Formula  Space group  Case  Functional  Remark  Result
Sr2CuO2(CO3)  I4/m  (101) surface, ending in O over 2 Sr, O and O3C, from the bulk band edges  hybrid DFT (HSE06)  -  valence band maximum below the vacuum level 4.57 eV
NiPt3  P4/mmm  (100) surface, ending in half a plane of NiPt over 2 Pt  DFT (r2SCAN)  -  scalar surface stress ½ Tr f (positive if tensile) 3.2 N/m
(010)-oriented Co4GaAl3 surface  Pmmm, no. 47  terminated by Co2Al2 over Co2GaAl and, on the other side, terminated by Co2GaAl over Co2Al2  DFT (r2SCAN)  -  average surface energy 2.19 J m⁻²; directionally averaged mean tensile surface stress f 2.2 N/m
sinoite (Si2N2O)  -  O-site vacancy next to an O-site vacancy  DFT (r2SCAN)  v_O–v_O(+4) may not be converged  E_bind for V_O⁺² + V_O⁺² → (V_O-V_O)⁺⁴ (energy cost of separating the pair) -1.82 eV
cuprite Cu2O  -  Cu-site vacancy next to a Cu-site vacancy  hybrid DFT (HSE06)  -  E_bind for n-type limit, EF = Ec (energy cost of separating the pair) -0.40 eV
RbSb2F7  P2_1/c, no. 14  -  r2SCAN+rVV10  -  interlayer binding energy without relaxation of the isolated layer 61.1 meV Å⁻²; stacking period per layer in the parent crystal 11.97 Å; nearest atom-pair distance across the interlayer gap 2.55 Å
RbNaS  P4/nmm  (001) surface, ending in Rb over S, from the bulk band edges  r2SCAN+rVV10  -  valence band maximum below the vacuum level 3.04 eV
AgCdInS3  Cm, no. 8  substitutional F impurity at the S site, 2a position with (x, y, z) = (0.5, 0, 0.25)  r2SCAN+rVV10 with HSE06 band edges  -  trap level Et − Ev (+1/0) 1.23 eV; trap depth Ec − Et (+1/0) 0.02 eV